Computed values

When rupture of the silicon–oxygen bond of the low-k organosilicate model compound Si(OSiH3)2(CH3)-OSiH3 by the combined action of HF and H3O⁺ in an aqueous medium (3 further explicit waters, etchant at 1 mol/L, its parts already together, an alternative to the lowest path found, associative path) is calculated with ωB97M-V/C-PCM//B3LYP-D4 (remark: this method missed its lab check), the Gibbs free energy barrier at 25 °C (largest rise from the reactants or any preceding minimum) is 100.0 kJ mol⁻¹. When the aqueous cleavage of the Si-N bond of SiCl(OH)2-NHSiH3 (a cluster model of nitride with leftover Cl) by F⁻ (3 further explicit waters, etchant at 1 mol/L, associative path) is calculated with PBE0-D3(BJ)/SMD//B3LYP-D4 (remark: this method missed its lab check; a lower path may exist; ωB97M-V's Si-N barriers are far below those from measured etch rates), the Gibbs free energy barrier at 25 °C (largest rise from the reactants or any preceding minimum) is 78.3 kJ mol⁻¹ and the log10(k_Eyring/s⁻¹) per bond at 25 °C with 1 mol/L etchant is -0.9. We ran DLPNO-CCSD(T)/CBS//B3LYP-D4 plus ωB97M-V/SMD solvation on the cleavage of the Si–C bond in Si(OH)3-CH2SiH3 (model cluster for SiC or SiCO) by aqueous HF2⁻ (3 further explicit waters, etchant at 1 mol/L, an alternative to the lowest path found, dissociative path) (remark: this method missed its lab check) and found that its Gibbs free energy barrier at 25 °C (largest rise from the reactants or any preceding minimum) is 182.9 kJ mol⁻¹. When the reaction of liquid water with Si(GeH3)(OH)2-H (a cluster model of SiGe) that breaks the Si-H bond (3 further explicit waters, in pure water, an alternative to the lowest path found, associative path) is calculated with LC-ωPBE-D3(BJ)/SMD//B3LYP-D4 (remark: this method missed its lab check), the Gibbs free energy barrier at 25 °C (largest rise from the reactants or any preceding minimum) is 101.7 kJ mol⁻¹. When the aqueous cleavage of the Ge-Ge bond of GeH(GeH3)(OH)-GeH3 (a cluster model of germanium) by F⁻ (3 further explicit waters, etchant at 1 mol/L, an alternative to the lowest path found, associative path) is calculated with LC-ωPBE-D3(BJ)/SMD//B3LYP-D4 (remark: this method missed its lab check; rough, as a constrained structure stands in for a saddle; ωB97M-V's barriers for Ge and SiGe are far above those from measured etch rates), the Gibbs free energy barrier at 25 °C (largest rise from the reactants or any preceding minimum) is 139.5 kJ mol⁻¹. We ran ωB97M-V/C-PCM//B3LYP-D4 on the aqueous reaction between HF and Si(OH)F2-H that breaks the Si–H bond (3 further explicit waters, etchant at 1 mol/L, associative path) (remark: this method missed its lab check) and found that its Gibbs free energy barrier at 25 °C (largest rise from the reactants or any preceding minimum) is 68.3 kJ mol⁻¹ and its log10(k_Eyring/s⁻¹) per bond at 25 °C with 1 mol/L etchant is 0.8. When the aqueous SiH3-F + H2O reaction (Si–F cleavage assisted by HF) (3 further explicit waters, etchant at 1 mol/L, an alternative to the lowest path found, associative path) is calculated with r2SCAN-D4/SMD//B3LYP-D4 (remark: this method missed its lab check), the Gibbs free energy barrier at 25 °C (largest rise from the reactants or any preceding minimum) is 63.2 kJ mol⁻¹. We ran r2SCAN-D4/SMD//B3LYP-D4 on H2F3⁻-induced Si–H bond rupture in SiH(SiH3)2-H (a molecular model of silicon) in aqueous media (3 further explicit waters, etchant at 1 mol/L, associative path) (remark: this method missed its lab check) and found that its Gibbs free energy barrier at 25 °C (largest rise from the reactants or any preceding minimum) is 65.3 kJ mol⁻¹ and its log10(k_Eyring/s⁻¹) per bond at 25 °C with 1 mol/L etchant is 1.4. We ran PBE0-D3(BJ)/SMD//B3LYP-D4 on the aqueous cleavage of the Ga-P bond of Ga(OH)2(H2O)-PH2 (a cluster model of GaP) by water (1 further explicit water, in pure water, hydrolysis) (remark: this method missed its lab check; the metal has fewer neighbors than in many solids, so may react far more easily than its film; the metal may hold too few waters; ωB97M-V's barriers on metals are below measured ones) and found that its Gibbs free energy barrier at 25 °C (largest rise from the reactants or any preceding minimum) is 61.2 kJ mol⁻¹ and its decadic logarithm of the Eyring–Polanyi rate per bond in s⁻¹ at 25 °C in neat water is 2.1. We ran ωB97M-V/C-PCM//B3LYP-D4 on the aqueous cleavage of the Si-C bond of Si(OH)3-CH2SiH3 (a cluster model of SiC or SiCO) by water (helped by NH3) (3 further explicit waters, etchant at 1 mol/L, associative path) (remark: this method missed its lab check) and found that its Gibbs free energy barrier at 25 °C (largest rise from the reactants or any preceding minimum) is 135.5 kJ mol⁻¹ and its log10(k_Eyring/s⁻¹) per bond at 25 °C with 1 mol/L etchant is -10.9. We ran LC-ωPBE-D3(BJ)/SMD//B3LYP-D4 on the aqueous cleavage of the Si-Si bond of Si(OSiH3)(SiH3)2-SiH3 (a cluster model of silicon under its native oxide) by water (3 further explicit waters, in pure water, associative path) (remark: this method missed its lab check; a lower path may exist) and found that its Gibbs free energy barrier at 25 °C (largest rise from the reactants or any preceding minimum) is 119.9 kJ mol⁻¹ and its decadic logarithm of the Eyring–Polanyi rate per bond in s⁻¹ at 25 °C in neat water is -8.2. We ran ωB97M-V/SMD//B3LYP-D4 on neutral Si–Ge bond hydrolysis in SiH(GeH3)F–GeH3 (SiGe cluster model) in water (3 further explicit waters, in pure water, associative path) (remark: this method missed its lab check; ωB97M-V's barriers for Ge and SiGe are far above those from measured etch rates) and found that its Gibbs free energy barrier at 25 °C (largest rise from the reactants or any preceding minimum) is 72.0 kJ mol⁻¹ and its decadic logarithm of the Eyring–Polanyi rate per bond in s⁻¹ at 25 °C in neat water is 0.2. When the aqueous cleavage of the Si-H bond of Si-H at a corner of a ten-atom cage cut from silicon and capped with H, as on a (111) face (a cluster model of silicon) by water (3 further explicit waters, in pure water, associative path) is calculated with ωB97M-V/C-PCM//B3LYP-D4 (remark: this method missed its lab check), the Gibbs free energy barrier at 25 °C (largest rise from the reactants or any preceding minimum) is 157.9 kJ mol⁻¹ and the decadic logarithm of the Eyring–Polanyi rate per bond in s⁻¹ at 25 °C in neat water is -14.9. We ran ωB97M-V/C-PCM//B3LYP-D4 on Si–Si bond breaking by HF attack on SiH(OH)2-SiH3 in water (cluster model for Si) (3 further explicit waters, etchant at 1 mol/L, associative path) (remark: this method missed its lab check) and found that its Gibbs free energy barrier at 25 °C (largest rise from the reactants or any preceding minimum) is 75.6 kJ mol⁻¹ and its log10(k_Eyring/s⁻¹) per bond at 25 °C with 1 mol/L etchant is -0.5. When the wet-etch step in which HCl in water breaks the Zr-O bond of the ZrO2 cluster model Zr(OH)3-OZr(OH)3 (3 further explicit waters, etchant at 1 mol/L, its parts already together, a path on which the metal first binds the new group) is calculated with PBE0-D3(BJ)/SMD//B3LYP-D4 (remark: this method missed its lab check; the metal has fewer neighbors than in many solids, so may react far more easily than its film; the metal may hold too few waters; ωB97M-V's barriers on metals are below measured ones; forms with a further bridge, which can be much lower, were left out), the Gibbs free energy barrier at 25 °C (largest rise from the reactants or any preceding minimum) is 40.9 kJ mol⁻¹ and the per-bond log10 TST rate (rate in s⁻¹) for 1 M preassociated etchant at T = 25 °C is 5.6. When the aqueous cleavage of the Si-N bond of Si(OH)2-NH in the ring Si(OH)2NH(SiH2NH)3 (a cluster model of silicon nitride) by HF with H3O⁺ (3 further explicit waters, etchant at 1 mol/L, its parts already together, associative path) is calculated with r2SCAN-D4/SMD//B3LYP-D4 (remark: this method missed its lab check; ωB97M-V's Si-N barriers are far below those from measured etch rates), the Gibbs free energy barrier at 25 °C (largest rise from the reactants or any preceding minimum) is 25.8 kJ mol⁻¹ and the per-bond log10 TST rate (rate in s⁻¹) for 1 M preassociated etchant at T = 25 °C is 8.3. When the aqueous cleavage of the Si-O bond of Si(OH)3-OH by HO2⁻ (keeping its O-O bond) (3 further explicit waters, etchant at 1 mol/L, associative path) is calculated with LC-ωPBE-D3(BJ)/SMD//B3LYP-D4 (remark: this method missed its lab check), the Gibbs free energy barrier at 25 °C (largest rise from the reactants or any preceding minimum) is 58.9 kJ mol⁻¹ and the log10(k_Eyring/s⁻¹) per bond at 25 °C with 1 mol/L etchant is 2.5. When the aqueous cleavage of the Ge-Ge bond of GeH2(GeH3)-GeH3 (a cluster model of germanium) by HF with HCl (3 further explicit waters, etchant at 1 mol/L, its parts already together, direct path with no adduct) is calculated with ωB97M-V/C-PCM//B3LYP-D4 (remark: this method missed its lab check; ωB97M-V's barriers for Ge and SiGe are far above those from measured etch rates), the Gibbs free energy barrier at 25 °C (largest rise from the reactants or any preceding minimum) is 173.8 kJ mol⁻¹ and the per-bond log10 TST rate (rate in s⁻¹) for 1 M preassociated etchant at T = 25 °C is -17.7. When the aqueous cleavage of the Ge-Ge bond of GeH(GeH3)(SiH3)-GeH3 (a cluster model of SiGe) by F⁻ (3 further explicit waters, etchant at 1 mol/L, direct path with no adduct) is calculated with r2SCAN-D4/SMD//B3LYP-D4 (remark: this method missed its lab check; ωB97M-V's barriers for Ge and SiGe are far above those from measured etch rates), the Gibbs free energy barrier at 25 °C (largest rise from the reactants or any preceding minimum) is 153.7 kJ mol⁻¹ and the log10(k_Eyring/s⁻¹) per bond at 25 °C with 1 mol/L etchant is -14.1. When the SiF3-OGe(OH)3 + HF2⁻ reaction (aqueous, Si-O cleavage, SiGe oxide cluster model) (3 further explicit waters, etchant at 1 mol/L, associative path) is calculated with PBE0-D3(BJ)/SMD//B3LYP-D4 (remark: this method missed its lab check), the Gibbs free energy barrier at 25 °C (largest rise from the reactants or any preceding minimum) is 33.0 kJ mol⁻¹ and the log10(k_Eyring/s⁻¹) per bond at 25 °C with 1 mol/L etchant is 7.0. When the wet-etch step in which aqueous OH⁻ cleaves the Ge-H bond of the Ge cluster model GeH(GeH3)2-H (2 further explicit waters, etchant at 1 mol/L, an alternative to the lowest path found, direct path with no adduct) is calculated with LC-ωPBE-D3(BJ)/SMD//B3LYP-D4 (remark: this method missed its lab check; ωB97M-V's barriers for Ge and SiGe are far above those from measured etch rates), the Gibbs free energy barrier at 25 °C (largest rise from the reactants or any preceding minimum) is 127.4 kJ mol⁻¹. We ran r2SCAN-D4/SMD//B3LYP-D4 on the aqueous cleavage of the Si-O bond of Si(OSiH3)2(CH3)-OSiH3 (a cluster model of a low-k organosilicate) by H3PO4 with H3O⁺ (3 further explicit waters, etchant at 1 mol/L, its parts already together, direct path with no adduct) (remark: this method missed its lab check) and found that its Gibbs free energy barrier at 25 °C (largest rise from the reactants or any preceding minimum) is 71.2 kJ mol⁻¹ and its per-bond log10 TST rate (rate in s⁻¹) for 1 M preassociated etchant at T = 25 °C is 0.3. We ran DLPNO-CCSD(T)/CBS//B3LYP-D4 plus ωB97M-V/SMD solvation on neutral Si–O bond hydrolysis in Si(OSiH3)F2–OSiH3 (SiO2 cluster model) in water (3 further explicit waters, in pure water, an alternative to the lowest path found, associative path) (remark: this method missed its lab check) and found that its Gibbs free energy barrier at 25 °C (largest rise from the reactants or any preceding minimum) is 57.7 kJ mol⁻¹. When the aqueous cleavage of the Si-O bond of Si(CH3)3-OSi(OH)3 (a cluster model of a silylated oxide or low-k film) by HCl (3 further explicit waters, etchant at 1 mol/L, its parts already together, direct path with no adduct) is calculated with ωB97M-V/SMD//B3LYP-D4 (remark: this method missed its lab check), the Gibbs free energy barrier at 25 °C (largest rise from the reactants or any preceding minimum) is 95.7 kJ mol⁻¹ and the per-bond log10 TST rate (rate in s⁻¹) for 1 M preassociated etchant at T = 25 °C is -4.0.